DFT results

When CuAg₂Zn₈ (space group C2/m, monoclinic) is calculated with DFT (r2SCAN), the density of states at the Fermi level is 0.21 per eV per atom. We ran DFT (r2SCAN) on In₆GaSn₅ (space group Immm, orthorhombic) and found that its formation energy per atom is 0.1 eV/atom.